{"formula": "Ca2AuBi", "sg": "Cmcm", "xc": "DFT-r2SCAN", "net magnetic moment μ [μ_B/atom]": 0.00}
{"formula": "RuRh4Ga5", "sg": "P4/m", "xc": "DFT-r2SCAN", "net magnetic moment μ [μ_B/atom]": 0.00}
{"formula": "SmBiPo", "sg": "Pnma", "xc": "r2SCAN+rVV10", "remark": "4f moments left out", "net magnetic moment μ [μ_B/atom]": 0.00}
{"formula": "Rb2Bi2ZrSe6", "sg": "P-31m", "xc": "r2SCAN+rVV10", "net magnetic moment μ [μ_B/atom]": 0.00}
{"formula": "ScAlAs2", "sg": "I-42d", "xc": "r2SCANh", "net magnetic moment μ [μ_B/atom]": 0.00}
{"formula": "TbCr2Si2", "sg": "I4/mmm", "xc": "DFT-r2SCAN", "remark": "4f moments left out", "net magnetic moment μ [μ_B/atom]": 0.00}
{"formula": "Heusler YCu2In", "xc": "DFT-PBE", "net magnetic moment μ [μ_B/atom]": 0.00}
{"formula": "Nb2VCoP2", "sg": "Pmc21", "xc": "DFT-r2SCAN", "net magnetic moment μ [μ_B/atom]": 0.00}
{"formula": "LaRu2As2", "sg": "I4/mmm", "xc": "BEEF-vdW", "net magnetic moment μ [μ_B/atom]": 0.00}
{"formula": "Na2PdSe2", "sg": "Cmc2_1", "xc": "r2SCAN+rVV10", "net magnetic moment μ [μ_B/atom]": 0.00}
{"formula": "double perovskite lanthanum zinc titanate", "xc": "DFT-r2SCAN", "net magnetic moment μ [μ_B/atom]": 0.00}
{"formula": "Fe2VO5F", "sg": "Cc", "xc": "r2SCAN+U", "net magnetic moment μ [μ_B/atom]": 0.00}
{"formula": "TaW2As", "sg": "P4/nmm", "xc": "r2SCAN+rVV10", "net magnetic moment μ [μ_B/atom]": 0.00}
{"formula": "GdAuSn", "sg": "P6_3mc", "xc": "DFT-PBE", "net magnetic moment μ [μ_B/atom]": 0.00}
{"formula": "barium titanate (BaTiO3)", "sg": "C222_1", "xc": "DFT-r2SCAN", "net magnetic moment μ [μ_B/atom]": 0.00}
{"formula": "TiVCN", "sg": "P4/mmm", "xc": "DFT-r2SCAN", "net magnetic moment μ [μ_B/atom]": 0.00}
{"formula": "ThNiGe", "sg": "P6_3mc", "xc": "DFT-PBE", "net magnetic moment μ [μ_B/atom]": 0.00}
{"formula": "CoFe2GeO6", "sg": "R3", "xc": "r2SCAN+U", "net magnetic moment μ [μ_B/atom]": 0.30}
{"formula": "ThMnFe", "sg": "Imma", "xc": "DFT-r2SCAN", "net magnetic moment μ [μ_B/atom]": 0.00}
{"formula": "VMn2B3", "sg": "C2/c", "xc": "DFT-r2SCAN", "net magnetic moment μ [μ_B/atom]": 0.72}
{"formula": "Zn2AlSi2N5", "sg": "P2_1", "xc": "DFT-PBE", "net magnetic moment μ [μ_B/atom]": 0.00}
{"formula": "alpha-BaCu2S2", "xc": "DFT-PBE", "net magnetic moment μ [μ_B/atom]": 0.00}
{"formula": "Ra2AgFeS4", "sg": "P2_1/m", "xc": "r2SCAN+rVV10", "net magnetic moment μ [μ_B/atom]": 0.00}
{"formula": "zinc tellurite (ZnTeO3)", "sg": "Pbca", "xc": "DFT-r2SCAN", "net magnetic moment μ [μ_B/atom]": 0.00}